First-principles data

According to r²SCAN, CaSb4O8 (P-1) has a magnetization M of 0.00 μB/atom.
At the HSE level, barium metatantalate (BaTa₂O₆) (#51) shows a magnetization M of 0.00 μB/atom.
According to HSE, Be₇HgSi₈As₄P₁₂ (#1) has a magnetization M of 0.00 μB/atom.
According to r²SCAN, Ag₂CuSbS₄ (#121) has a magnetization M of 0.00 μB/atom.
At the HSE level, strontium metaborate (SrB₂O₄) (#60) shows a magnetization M of 0.00 μB/atom.
At the r2SCAN+rVV10 level, LaP3O9 (C2221) shows a magnetization M of 0.00 μB/atom.
According to r²SCAN, LaTaN₃ (#74) has a magnetization M of 0.20 μB/atom.
At the r²SCAN level, BiZn₃₂Ta₁₅O₇₂ (#143) shows a magnetization M of 0.00 μB/atom.
At the r²SCAN level, aluminum orthotantalate (AlTaO₄) (#12) shows a magnetization M of 0.00 μB/atom.
At the HSE level, La2MgO2Se2 (P-4m2) shows a magnetization M of 0.00 μB/atom.
According to r²SCAN, PrBeN (#63) (remark: 4f moments left out) has a magnetization M of 0.00 μB/atom.
According to DFT-LDA, Hf₃BN₂ (#71) has a magnetization M of 0.00 μB/atom.
At the r²SCAN level, Co6Sn2B (Fm-3m) shows a magnetization M of 0.00 μB/atom.
At the r2SCAN+rVV10 level, Ag₁₆Hg₈CrSn₇Se₈S₂₄ (#8) (remark: the magnetic order is undecided) shows a magnetization M of 0.03 μB/atom.
According to r2SCAN+rVV10, SrYBiSe4 (P2/m) has a magnetization M of 0.00 μB/atom.
At the r²SCAN level, ScZr3C3O (Amm2) shows a magnetization M of 0.00 μB/atom.
According to r²SCAN, Bi7Ga16MoS32 (I4) (remark: the magnetic order is undecided) has a magnetization M of 0.05 μB/atom.
According to r²SCAN, palladium monoselenide (PdSe) (#84) has a magnetization M of 0.00 μB/atom.
According to r²SCAN, YCu2Sb2 (Cmcm) has a magnetization M of 0.00 μB/atom.
According to r²SCAN, Lu₁₆Bi₁₅AuO₄₈ (#1) has a magnetization M of 0.03 μB/atom.
According to MS2, Pt₇Ag₃ (#38) has a magnetization M of 0.00 μB/atom.
According to r²SCAN, orthorhombic tricopper germanide has a magnetization M of 0.00 μB/atom.
According to r²SCAN, Ru₁₆Si₁₅Te (#225) has a magnetization M of 0.00 μB/atom.
According to r2SCAN+rVV10, Ca₂Sn₂O₅Cl₂ (#139) has a magnetization M of 0.00 μB/atom.